At the MACE-MPA-0 (machine-learned potential) level, a sheet of CrOBr shows a minimum optical phonon frequency ω_min at the Γ point (imaginary modes negative) of 54.90 cm^-1.

At the MACE-MPA-0 (machine-learned potential) level, CrTi2VC4 in C2/m (-1.6% biaxial strain in the (100) plane) shows an average volume per atom of 9.0 Å³/atom.